According to LC-ωPBE, a Si dangling bond back-bonded to three C atoms near the interface of SiO2 on the polar faces of 4H-SiC (model 3) (0.6 Å into the 4H-SiC from interface 1, the Si face, (0001), of 4H-SiC against SiO2, total charge 0, reaction: Si• + H2O → Si-OH + H) (remark: one path at one site in one model; the released atom ends up bonded, not free; the top is that of the reactants' approach, before the bond breaks; not checked against measurements) has an apparent reaction barrier measured from the isolated neutral dangling bond and gaseous H2O of 0.30 eV. According to HSE06, a Si dangling bond back-bonded to three O atoms near the interface of SiO2 on Si0.75Ge0.25(001) strained to Si (3.6 Å into the amorphous SiO2 from interface 2, total charge 0, reaction: Si• + H2O → Si-OH + H) (remark: one path at one site in one model; the bonds that change differ from those named; the released atom ends up bonded, not free; not checked against measurements) has an apparent reaction barrier measured from the isolated neutral dangling bond and gaseous H2O of 0.40 eV and a final-state energy relative to the isolated neutral dangling bond and gas-phase H2O of -1.58 eV. According to HSE06, a Ga dangling bond (backed by three N) near the interface of SiO2 on the polar faces of Al0.25Ga0.75N (0.6 Å into the Al0.25Ga0.75N from interface 1, the metal face, (0001), of Al0.25Ga0.75N against SiO2, total charge 0, reaction: among the atoms of Ga• + H2O, a step that breaks Ga-O and O-H and forms Al-O, Ga-H, Ga-O and Ga-O) (remark: one path at one site in one model; a more direct path may be much lower; an end point may not be fully relaxed; may include a change elsewhere in the stack; more than one step, with one saddle converged; not checked against measurements) has an apparent reaction barrier measured from the isolated neutral dangling bond and gaseous H2O of 0.51 eV. At the RPBE level, Si dangling bond (Ge, O, Si back bonds) near the interface in HfO2/SiO2/Si0.75Ge0.25(001) strained to match Si (0.6 Å into the Si0.75Ge0.25 from interface 1, the upper (001) face of Si0.75Ge0.25 against SiO2, total charge 0, reaction: Si• + H2O → Si-OH + H) (remark: one path at one site in one model; the released atom ends up bonded, not free; an end point may not be fully relaxed; not checked against measurements) shows an apparent reaction barrier measured from the isolated neutral dangling bond and gaseous H2O of 0.89 eV. At the r2SCAN+rVV10 level, a Ge dangling bond (backed by three O) near the interface of GeO2 on Ge(001) (3.7 Å into the amorphous GeO2 from interface 2, total charge 0, reaction: Ge• + H2O → Ge-OH + H) (remark: one path at one site in one model; the released atom ends up bonded, not free; not checked against measurements) shows an apparent reaction barrier measured from the isolated neutral dangling bond and gaseous H2O of 1.07 eV and a final-state energy relative to the isolated neutral dangling bond and gas-phase H2O of -0.48 eV. At the r2SCAN+rVV10 level, Si dangling bond (Ge, O, Si back bonds) near the interface in HfO2/SiO2/Si0.5Ge0.5(001) strained to match Si (0.7 Å into the Si0.5Ge0.5 from interface 1, the upper (001) face of Si0.5Ge0.5 against SiO2, total charge 0, reaction: Si• + H2O → Si-OH + H) (remark: one path at one site in one model; the released atom ends up bonded, not free; r2SCAN's zero-point terms may not suit the hybrids; not checked against measurements) shows an apparent reaction barrier measured from the isolated neutral dangling bond and gaseous H2O of 0.08 eV. According to HSE06, a Ga dangling bond (backed by two Sb and one O) near the interface of Al2O3 on Ga-terminated GaSb(001) (0.2 Å into the GaSb from interface 1, the upper cation-terminated (001) face of GaSb against Al2O3, total charge 0, reaction: Ga• + H2O → Ga-OH + H) (remark: one path at one site in one model; the released atom ends up bonded, not free; more than one step, with one saddle converged; not checked against measurements) has an apparent reaction barrier measured from the isolated neutral dangling bond and gaseous H2O of 0.81 eV.